Simulation summary

crystal	space group	case	functional	result
Nb$_2$HfO$_6$	P4$_2$/mnm	-	PET-OMat-S (machine-learned potential)	volume 12.5 Å³ per atom
Ga$_2$NAs	P3m1	constrained to the Ga$_2$NP lattice	HSEsol	computed band gap 0.00 eV
ordered PbHf$_{0.5}$Zr$_{0.5}$O$_3$	I4/m	-	DFT (PBE)	volume 14.3 Å³ per atom
In6P3As2Sb	P-4m2	-3.6% uniaxial strain along [110]	GFN1-xTB (tight binding)	volume 28.0 Å³ per atom
Ta2Nb2V3N7	C2/m	+2.4% biaxial strain in the (001) plane, other dimensions held	r2SCAN meta-GGA	density of states within about 0.4 eV of the Fermi level 0.544 states/eV per atom; energy relative to the unstrained cell 20.57 meV/atom; mean in-plane stress, positive in tension 13.21 GPa
NaAgClBr	R3m	-0.75% (0001) biaxial strain	RPBE	volume 26.3 Å³ per atom
Zn$_3$SeTe$_2$	P6$_3$mc	-	DFT (PBE)	elastic constant C13 25.36 GPa; elastic constant C33 94.22 GPa; elastic constant C44 19.24 GPa
MgGaP$_2$C$_2$	Pmm2	-	PET-OMAD-S (machine-learned potential)	lowest optical phonon at the zone centre (negative if imaginary) -63.40 cm⁻¹